Relaxed structures from a DFT study of cleavage through a sheet of Cu on Rh sites in the (111) plane of Rh (Fm-3m); 4.0 Cu per nm² or 1 per 4 primitive cells of the plane, neutral cell, cut between atomic planes 2.19 Å apart

They can include metastable forms, forms that only their symmetry keeps from distorting, and reference structures, such as a clean host or a free molecule. Many lattices were held, and may come from another functional. Learned potentials proposed many of the starting structures, and made any amorphous part.

A slab (1 Cu and 27 Rh atoms), relaxed in r2SCAN with the first 4 atoms held:
28
Lattice="5.3743 0 0 2.6871 4.6543 0 0 0 25.7" pbc="T T F"
Rh 1.344 0.775 12.832
Rh 4.031 0.775 12.832
Rh 2.687 3.103 12.832
Rh 5.374 3.103 12.832
Rh 1.344 0.775 6.294
Rh 4.031 0.777 6.297
Rh 2.688 3.102 6.297
Rh 5.373 3.102 6.297
Rh 2.688 1.551 8.442
Rh 5.374 1.551 8.442
Rh 4.031 3.878 8.442
Rh 6.718 3.878 8.44
Rh 0.001 0 10.617
Rh 2.687 0 10.617
Rh 1.344 2.326 10.617
Rh 4.031 2.327 10.624
Rh 2.686 1.551 15.047
Rh 5.375 1.551 15.047
Rh 4.031 3.879 15.047
Rh 6.718 3.878 15.013
Rh 0.002 0.001 17.215
Rh 2.685 0.001 17.215
Rh 1.344 2.325 17.215
Rh 4.031 2.327 17.219
Cu 1.344 0.775 19.402
Rh 4.031 0.774 19.357
Rh 2.686 3.103 19.357
Rh 5.376 3.103 19.357

A periodic cell of the crystal with a sheet of the guest (CuRh27), relaxed in r2SCAN:
{"group": "R-3m", "cell": {"a": 5.374, "c": 46.028}, "sites": [["Cu", "3a", 0, 0, 0], ["Rh", "6c", 0, 0, 0.1428], ["Rh", "6c", 0, 0, 0.2862], ["Rh", "6c", 0, 0, 0.4285], ["Rh", "9e", 0, 0.5, 0], ["Rh", "18h", 0, 0.5, 0.5716], ["Rh", "18h", 0.0004, 0.5002, 0.286], ["Rh", "18h", 0.0004, 0.5002, 0.1428]]}
